{"compound": "ordered HgS0.75Te0.125Se0.125", "space_group": "Pm", "method": "PET-MAD-S 1.6 (machine-learned potential)", "arithmetic mean of the Voigt and Reuss shear moduli [GPa]": 12.99, "VRH Young's modulus [GPa]": 35.90, "maximum zone-centre phonon frequency ω_max of the modelled cell [cm^-1]": 268.1, "mixing enthalpy with respect to Pmn21 Hg4S3Se and Pmn21 Hg4S3Te [meV/atom]": 1.455, "ν_VRH": 0.382, "polycrystalline longitudinal sound velocity [km s⁻¹]": 3.008}
{"compound": "tetragonal YC2", "space_group": "I4/mmm", "system": "uniaxial strain ε = -2% along [110]", "method": "HISS", "density of states within about 0.2 eV of the Fermi energy [states/eV per atom]": 0.214, "average v_F [10⁵ m/s]": 10.78, "E(ε) − E(0) [meV/atom]": 3.926, "uniaxial stress (tension positive) [GPa]": -4.637}
{"compound": "YSc2InN (yttrium scandium indium nitride)", "space_group": "P4/mmm", "system": "uniaxial strain ε = -0.75% along [110]", "method": "PET-OMAD-S (machine-learned potential)", "remark": "without LO-TO splitting", "highest optical phonon frequency at Γ [cm^-1]": 475}
{"compound": "BaIrRhB2 (barium iridium rhodium boride)", "space_group": "I-4m2", "method": "PET-OMat-S (machine-learned potential)", "formation energy from the elements [eV/atom]": -0.49}